Crystal; Symmetry; Case; Theory; Calculated Eg [eV]
CuLa3N3; P4/mmm; -; DFT (PBEsol); 0.0
AlMg2CuTe4; I-42m; -; PBEsol+U; 1.7
Ca6Se3O2; C2/m; biaxial ε∥ = -0.5%, (001) plane; r2SCANh; 0.7
Mg2Sr3BaAs4; Cm; uniaxially strained by +0.75% along [001]; HSE06 hybrid DFT; 1.7
Ga2AlAsBi2; P3m1; -; DFT (PBEsol); 0.0
CdNa2Te2; P3m1; -; SOGGA; 0.5
Sc2SbAsO6; R3m; biaxially strained by +1.6% in the (10-10) plane, cell otherwise fixed; HSE06 hybrid DFT; 5.2
SrNiSn2Si; I4mm; -; HSE12s; 0.0